Computed values

C6H18BGaO in P21/c, at 2 GPa
functional: HSE06+D3
longest O bond length in the first coordination shell: 1.448 angstrom
relative volume variation: -12.80 %

InAl4BAs6 in #8
functional: LDA
remark: doubtful: the gap is so narrow that the bands may be inverted
mh* (harmonic average over directions): 0.158 mₑ

Hf3ZrO8 in I-42m
functional: r2SCAN
lattice constant a: 5.067 angstrom
c-axis length: 10.42 angstrom
theoretical density: 9.371 g/cm^3
average nearest-neighbor distance ⟨dNN⟩: 2.060 angstrom
shortest Zr–X distance (X in the first shell): 2.073 angstrom
longest Zr bond length in the first coordination shell: 2.073 angstrom

orthorhombic MnCoSi in #62, +3% equibiaxial strain in (001), other strain components zero
functional: PET-OMat-S (machine-learned potential)
strain energy: 22.32 meV/atom
mean biaxial stress (tension positive): 9.487 GPa